Computed values

## VW2N3 (space group R32), +1.2% biaxial strain in the (0001) plane
LDA results
length of lattice vector a: 4.919 angstrom
c-axis length: 16.47 angstrom
ρ_calc: 13.30 g cm⁻³
average nearest-neighbor distance: 2.118 angstrom
min. V–1NN distance: 2.109 angstrom
longest V–X distance (X = first-shell neighbor): 2.122 angstrom

## MoTiTe4 (space group P-6m2)
rev-vdW-DF2 results
mean atomic volume: 26 Å^3/atom